Calculations on Co14NiPt intermetallic in Amm2, orthorhombic with r²SCAN yield a cell volume per atom of 11 A^3/atom.
With r²SCAN, we obtain for Rh3IrCu intermetallic in P-1, triclinic a cell volume per atom of 13 A^3/atom.
With r2SCAN+rVV10, we obtain for potassium bismuth uranium telluride (K3Bi3UTe8) in R-3m, rhombohedral a cell volume per atom of 38 A^3/atom.
Calculations on IrPdPt2 intermetallic in P4/mmm, tetragonal with r²SCAN yield a cell volume per atom of 15 A^3/atom.